Task: estimate the r2SCANh, of the electrons alone, at long wavelengths result for Ga2 Mg2 N4 Sr1 in Cm.
Answer: birefringence Δn 0.039 and optical refractive index 2.277

Q: What does HSE06, on the structure from r2SCAN+U, of the electrons alone, at long wavelengths give for Li4 Ni3 O16 Ti5 in Cm?
A: The birefringence Δn is 0.272 and the optical refractive index is 2.242.